First-principles data

## Al3NbO6 in C2/m
r2SCAN results
energy of formation: -3.07 eV/atom

## CuO6Sc3 in No. 146
r2SCAN results
energy of formation: -2.95 eV/atom

## Nb3O6Y in No. 71
r2SCAN results
energy of formation: -2.90 eV/atom

## Hf2O5Sr in No. 4
r2SCAN results
energy of formation: -3.67 eV/atom